Computed values

Q: What does r2SCAN give for monoclinic Ca6Te2Se3 (C2/m, no. 12) (remark: without LO-TO splitting)?
A: The highest-frequency Γ mode without LO–TO splitting is 236 cm⁻¹.